Simulation summary

- Ti2BiSb (P21): vdW-DF-C09 (remark: doubtful: it includes the strain energy of another functional's geometry) E_form -0.34 eV/atom
- AlGaPbBr6 (R3): rSCAN (remark: doubtful: it includes the strain energy of another functional's geometry) E_form -1.16 eV/atom